First-principles data

Calculations on In8N3As4Bi (P3m1) with r2SCAN yield a formation enthalpy of 0.02 eV per atom. With HSE06, we obtain for TiVCr2N4 (Pmmm) (P = 4 GPa) (remark: doubtful) a theoretical band-gap energy of 0.00 eV. Calculations on gold (Au) (ε_biax = -1.5% in the (111) plane) with LDA yield a mean density of states in a window of roughly ±0.2 eV centred on EF of 0.277 states/eV per atom, a mean Fermi velocity ⟨vF⟩ of 13.58 10⁵ m/s and an average in-plane normal stress (+ tensile, − compressive) of -3.555 GPa. Calculations on ordered Ga0.5Al0.5P0.5As0.5 (P3m1) (ε_biax = +1.5% in the (0001) plane) with DD-PBE0 yield a theoretical band-gap energy of 1.48 eV.